Computed values

Crystal & Case & Method & Remark & Quadrupole coupling C_Q of ¹⁷O [MHz] & Field-gradient asymmetry η \\
\hline
low-density amorphous InGaZnO₄ (5.24 g/cm³) & O atom (bonded to 2 In and 2 Zn at 1.93 to 2.18 Å), pristine, quenched model 8 & r²SCAN & such values missed their lab check; a learned potential made the glass; the sign means little, as η is near 1 & -1.11 & 0.97 \\